First-principles data

We ran HSE06 on a Si dangling bond (backed by three Si) with added SH near the interface of SiO2 on Si0.75Ge0.25(001) strained to Si (0.8 Å into the Si0.75Ge0.25 from interface 2) (remark: one site in one model; the site was built around H, so may be tight; a lower structure may be missing; its depth differs with its charge; not checked against measurements) and found that its SH-radical binding energy (bound if >0), q = 0 before and after binding is 2.34 eV, its SH binding energy (positive = bound), free-radical reference, Fermi level at the top of the Si0.75Ge0.25 valence band is 2.34 eV, its binding energy (positive if bound) relative to a free SH radical, Fermi level at mid-gap of Si0.75Ge0.25 is 2.34 eV and its binding energy (bound if positive) w.r.t. the free SH radical, n-type limit with EF at the CBM of Si0.75Ge0.25 is 2.10 eV.

We ran HISS on an O-vacancy defect with SH added, near the a-Al2O3/a-InGaZnO4 heterointerface (a-InGaZnO4 side of interface 1, d = 0.2 Å) (remark: one site in one model; a lower structure may be missing; the passivant doesn't stay bonded at the defect; an unsure charge correction; not checked against measurements) and found that its energy cost of removing the bound SH as a free radical when εF lies at the valence band maximum (VBM) of amorphous InGaZnO4 is 9.05 eV and its E_bind relative to a free SH radical (EF = EV + Eg/2 in amorphous InGaZnO4, positive if exothermic) is 3.72 eV.